With DFT (PBEsol), we obtain for AuCr2GaO4 (C2/m) (+1% biaxial strain in the (001) plane) (remark: not the ground state) an a-axis lattice constant of 12.75 angstrom, a cell length b of 2.957 angstrom, a lattice parameter c of 4.976 angstrom, a mass density of 7.771 g/cc, a ⟨dNN⟩ of 2.001 angstrom and a distance from oxygen to the closest atom in its first coordination shell of 1.947 angstrom.
Calculations on PbHfCSn (P3m1) with rev-vdW-DF2 yield an average volume per atom of 23.0 Å³ per atom.
With PET-MAD-S 1.6 (machine-learned potential), we obtain for CrTeO6 (P4mm) (under 10 GPa pressure) an average volume per atom of 12.2 Å³ per atom.
With r²SCAN+D3(BJ), we obtain for Re2SeTe3 (P21/m) a mass density of 9.495 g/cc, a ⟨dNN⟩ of 2.599 angstrom, an a-axis lattice constant of 6.217 angstrom, a cell length b of 3.407 angstrom, a lattice parameter c of 13.91 angstrom and an angle between the a and c axes of the conventional cell of 98.10 degrees.